Computed values

Within AM05, ZrPd6In [P4/mmm] is found to have a mean density of states in a window of roughly ±0.4 eV centred on E_F of 0.458 states/eV per atom.

Within DFT-PBEsol, a thin (001)-oriented layer of Na2TiO3 (~8 Å thick, outermost Na replaced by K) is found to have a calculated energy band gap of 3.20 eV.

Within r2SCAN+SOC, Sr2Sb2Te [I4/mmm] is found to have an E_f of -1.20 eV/atom.

Within DFT (LDA), YBiV2O8 [I-4m2] (remark: doubtful: it includes the strain energy of another functional's geometry) is found to have an E_f of -2.83 eV/atom.

Within PBEsol+DMFT, the (001) surface of NiTi [P21/m] (4.6 Å film) is found to have a calculated energy band gap of 0.00 eV. Measurements on bulk NiTi (martensite, P21/m) find a band gap of 0 eV (metallic, no gap).

A Zr_Ti center in TiPd2Zn [I4/mmm] (on 1 of 8 sublattice sites) was studied in DFT-r2SCAN (remark: doubtful: the average over energy may be far from the value at the Fermi level itself, and can even change the other way), where its mean density of states in a window of roughly ±0.4 eV centred on E_F equals 0.705 states/eV per atom.

Within DFT-PBEsol, the (010) face of In2SnTeO8 [Cmmm] (film thickness 10.5 Å) is found to have a VBM depth below vacuum of 7.33 eV.

Within PBEsol+DMFT, Sc5Ru4In [P4/mmm] is found to have a maximum PM-phase persistent d-shell moment of 0.089 μB, a largest instantaneous d-electron local moment of 1.436 μB and a ratio of the quasiparticle effective mass to the band mass of 1.067.